DFT results

thulium aluminum borate (#155) was studied in r2SCAN (remark: signs depend on the cell's orientation), where its Pockels coefficient (r11) equals 1.32 pm/V and its Pockels coefficient (r41) equals 0.11 pm/V. Ag2ZnGeS4 (Pmn21) was studied in r2SCAN (remark: signs depend on the cell's orientation), where its Pockels coefficient (r33) equals -3.83 pm/V, its Pockels coefficient (r23) equals 2.09 pm/V, its Pockels coefficient (r42) equals 1.51 pm/V, its Pockels coefficient (r51) equals 1.19 pm/V and its Pockels coefficient (r13) equals 0.60 pm/V.